Simulation summary

crystal & symmetry & method & atomic volume [A^3/atom] \\
\hline
ZnBaLi4 & Cmcm, No. 63 & r2SCAN & 26.0 \\